Computed values

Cr3Si-type Ti3Pt, substitutional Ge impurity at the Ti site, 1-in-24 replacement by optB88-vdW (remark: doubtful: it includes the strain energy of another functional's geometry) → substitution energy 0.12 eV
Ga4 O7 Sr1 in C2/c, no. 15, substitutional Ti impurity at the Ga site (site 1 of 2), 1-in-8 replacement by LDA (remark: doubtful: it includes the strain energy of another functional's geometry) → substitution energy -2.17 eV
Ni3Si in P63/mmc, Al substituting for Ni, 1 in 18 by SOGGA11 (remark: doubtful: it includes the strain energy of another functional's geometry) → substitution energy -0.63 eV
Ba2VN3 in Cmce, P substituting for N (site 2 of 3), 1 in 12 by MACE-MPA-0 (machine-learned potential) → substitution energy 0.84 eV
Pb6 Sn1 Te7 in R-3, no. 148, substitutional Bi impurity at the Te site (next to 5 Pb and 1 Sn), 1-in-14 replacement by rVV10 (remark: doubtful: it includes the strain energy of another functional's geometry) → substitution energy 1.38 eV
Ge1 Mg1 Y1 in I4/mmm, no. 139, substitutional Sb impurity at the Ge site, 1-in-10 replacement by LDA (remark: doubtful: it includes the strain energy of another functional's geometry) → substitution energy -0.46 eV
B2 PdAl, substitutional Cu impurity at the Al site, 1-in-16 replacement by r2SCAN (remark: doubtful) → substitution energy 0.83 eV
MoCS in Cmc21, Cl substituting for S, 1 in 12 by PET-OMAD-S (machine-learned potential) → substitution energy 2.26 eV
Mo2GaC MAX phase, substitutional Zn impurity at the Ga site, 1-in-8 replacement by PBEsol → substitution energy 0.41 eV
aluminum monoxycarbide in I-42d, no. 122, substitutional F impurity at the O site, 1-in-8 replacement by HSE06 (remark: doubtful: it includes the strain energy of another functional's geometry) → substitution energy 2.75 eV
O1 Si1 Y1 in R-3m, no. 166, substitutional Sb impurity at the Si site, 1-in-14 replacement by r2SCAN → substitution energy 1.15 eV
damiaoite (PtIn2), substitutional Ta impurity at the Pt site, 1-in-8 replacement by LDA (remark: doubtful: it includes the strain energy of another functional's geometry) → substitution energy 3.97 eV